According to r²SCAN, HfZrSiGeO8 [I-4] (remark: doubtful: it includes the strain energy of another functional's geometry) has an E_mix (ref. HfZrGe2O8 and HfZrSi2O8, both I-4) of 4.585 meV/atom.